First-principles data

- ordered BeZn0.5Cd0.5O2 [Pm], uniaxial strain ε = -1.5% along [100]: PBE (remark: doubtful) hole mass (harmonic mean over directions) 0.998 m_e
- 3C-silicon carbide [F-43m], -1% (111) biaxial strain: GW (G₀W₀@LDA) calculated band gap 2.2 eV [measured: unstrained SiC (β (cubic, diamond-type), F-43m): band gap = 2.2 eV]
- NaSbN2 [R-3m]: GW (G₀W₀@PBE) calculated smallest direct gap 2.908 eV
- RbPbFeF5 [Imma]: PBE+U formation energy -2.6 eV/atom
- MgCuP [Pnma], +1% (100) biaxial strain: SevenNet-l3i5 (machine-learned potential) energy relative to the unstrained cell 1.582 meV/atom, mean in-plane stress, positive in tension 1.666 GPa
- NiAs-type molybdenum mononitride, uniaxial strain ε = -0.5% along [0001]: PBEsol density of states within about 0.2 eV of the Fermi level 0.794 states/eV per atom, mean Fermi velocity 3.701 10⁵ m/s, energy relative to the unstrained cell 0.377 meV/atom, uniaxial stress, positive in tension -2.200 GPa
- PtPd2Ni [Pmm2]: PET-OMat-S (machine-learned potential) volume 14 Å³/atom
- 1T-titanium diselenide, -0.8% (0001) biaxial strain: PBE+D3(BJ) density of states within about 0.2 eV of the Fermi level 0.318 states/eV per atom, mean Fermi velocity 4.361 10⁵ m/s, energy relative to the unstrained cell 1.293 meV/atom, mean in-plane stress, positive in tension -1.087 GPa